First-principles data

Q: What does DFT (r2SCAN) give for ordered Cd0.4Zn0.6O (Cm) (+2.4% [100] uniaxial strain, lateral dimensions fixed) (remark: without LO-TO splitting)?
A: The top zone-centre optical mode is 525 cm^-1.

Task: estimate the DFT (r2SCAN) result for ordered Ag2Te0.5Se0.5 (P4mm).
Answer: computed E_g (direct) 1.751 eV

Task: estimate the DFT-PBEsol result for γ-phosphorus(V) nitride (Imm2) (under an applied pressure of 8 GPa).
Answer: softest optical mode frequency at q = 0 (negative if unstable) 268.6 cm^-1, Tr(κ_L)/3 at 300 K 103.0 W m⁻¹ K⁻¹ and average lattice thermal conductivity of the isotopically pure crystal at 300 K 103.3 W m⁻¹ K⁻¹

Task: estimate the DFT-PBEsol result for Na2PdPtP2S8 (Fmmm).
Answer: m_h* (harmonic average over directions) 1.428 mₑ, G_H 12.85 GPa, modulus of elasticity (Hill average) 32.47 GPa, maximum zone-centre vibrational frequency of the computational cell 574.3 cm^-1, ΔH_mix relative to NaPdPS4 (I4/mcm) and NaPtPS4 (I4/mcm) -0.303 meV/atom and Poisson's ratio (Voigt–Reuss–Hill average) 0.264